Calculated properties

* bond scission of adsorbed CH<sub>2</sub>CCHC that gives CHCCHC* and H* on ruthenium (0001): RPBE//rev-vdW-DF2 activation energy from the adsorbed reactant 0.51 eV
* cyclo[CH(O)CHCHCHCHCH]* decomposition to C<sub>6</sub>H<sub>6</sub>* and adsorbed atomic oxygen on the (111) surface of molybdenum: RPBE//rev-vdW-DF2 activation energy from the adsorbed reactant 0.42 eV